Calculated properties

orthorhombic germanium monosulfide; MS2 (remark: doubtful); electron band mass 0.29 m_e
CuScF₆ [No. 166]; DFT-r2SCAN; electron band mass 1.01 m_e
CdAg₂Cl₄ [No. 12]; DFT-PBEsol; electron band mass 0.30 m_e
beta-tin monosulfide, under biaxial strain of +2% in the (010) plane; mBJ; electron band mass 0.27 m_e; vs observed: unstrained SnS (Pnma): electron mass 0.45 m_e (density-of-states, approximate)
C₂Br₃N [No. 14], P = 1.5 GPa; r²SCAN+rVV10+SOC; electron band mass 1.94 m_e
C₂₈H₁₂F₄N₄O₂S₂ [No. 2], P = 2 GPa; DFT (LDA) (remark: doubtful: the gap is so narrow that the bands may be inverted); electron band mass 1.50 m_e
Al₃Ga₅TeSe₇ [No. 156], P = 1.5 GPa; rev-vdW-DF2; electron band mass 0.41 m_e
ZnMgSe₂ [No. 156], uniaxial [0001] strain of +4.5%; DFT-r2SCAN; electron band mass 0.16 m_e
Sr3CaO4 [Pm-3m]; DFT-PBEsol; electron band mass 0.52 m_e
AgAl₅SeS₇ [No. 160]; DFT-r2SCAN; electron band mass 0.33 m_e
C₄H₆Te₂ [No. 43]; rVV10 (remark: doubtful); electron band mass 1.83 m_e
Al₄Ga₂P₃As₃ [No. 8]; N12 (remark: doubtful); electron band mass 0.36 m_e